DFT results

Calculations on VCa₂O₄ (space group I4/mmm, No. 139) with r²SCAN+rVV10 yield a net magnetization of 0.1 μB per atom. Calculations on BaPdPO6 (space group P312) with r²SCAN yield a calculated density of 5.060 g/cm3, an avg. NN distance rNN of 1.840 angstrom, an a of 4.933 angstrom, a c lattice constant of 5.773 angstrom and an average P-site bond length (6 nearest neighbors) of 1.703 angstrom.